1. BeCu₂SnS₄ (I-42m, #121): PET-OMAD-S (machine-learned potential) (remark: without LO-TO splitting) highest zone-center phonon frequency 558 cm⁻¹
2. TiNiCuAl (F-43m, #216): LDA lowest optical phonon at the zone centre (negative if imaginary) 135.8 cm⁻¹
3. Ga3BP4 (R3m), at 5 GPa: HSE06 calculated smallest direct gap 1.673 eV
4. K₃HF₂ (P-3m1, #164): PET-MAD-S 1.6 (machine-learned potential) elastic constant C44 20.99 GPa, Poisson's ratio (Hill average) 0.218, longitudinal speed of sound in a polycrystal 4.737 km/s, transverse speed of sound in a polycrystal 2.845 km/s, elastic Debye temperature 346.5 K
5. Sr2FeO2F2 (I4/mmm), -3.6% uniaxial strain along [110]: HSE06 lowest optical phonon at the zone centre (negative if imaginary) 118.4 cm⁻¹
6. Ti3HfC3N (Amm2): r2SCAN density of states within about 0.2 eV of the Fermi level 0.213 states/eV per atom
7. BaPtF (R-3m, #166): PET-MAD-S 1.6 (machine-learned potential) elastic constant C44 27.63 GPa, Poisson's ratio (Hill average) 0.336, longitudinal speed of sound in a polycrystal 3.877 km/s, transverse speed of sound in a polycrystal 1.928 km/s, elastic Debye temperature 225.9 K
8. Tl2SBr6 (Fm-3m): LDA calculated band gap 0.9 eV
9. BaCaSbF (P4/nmm, #129): BEEF-vdW mean electron effective mass 0.82 electron masses
10. SrAg₄Sb₂ (R-3m, #166), uniaxial strain ∥ [11-20]: +3%: PBEsol calculated band gap 0.0 eV
11. TaNi6Sn (P4/mmm), -2% biaxial strain in the (110) plane: PBEsol (remark: without LO-TO splitting) highest zone-center phonon frequency 280 cm⁻¹
12. BaSrBeAs2 (Cmc21): PBEsol volume 28 Å³ per atom
13. Zr₄PdHg (P4/mmm, #123): PET-OMat-S (machine-learned potential) elastic constant C44 59.09 GPa, Poisson's ratio (Hill average) 0.336, longitudinal speed of sound in a polycrystal 4.192 km/s, transverse speed of sound in a polycrystal 2.082 km/s, elastic Debye temperature 250.3 K
14. Ta2V3Re (R-3m): PET-OMat-S (machine-learned potential) formation energy -0.3 eV per atom
15. ordered TiSe₁.₂₅Te₀.₇₅ (P3m1, #156): r2SCAN+rVV10 density of states within about 0.4 eV of the Fermi level 0.529 states/eV per atom
16. CsCaCO₃F (P-6m2, #187), at the lattice parameters of CsPbCO₃F: r2SCAN calculated smallest direct gap 4.646 eV